Y2Al3Ge2 (C2/m) | r²SCAN | K0 85 GPa
Ge4 Ir1 (P3_121) | r²SCAN | K0 123 GPa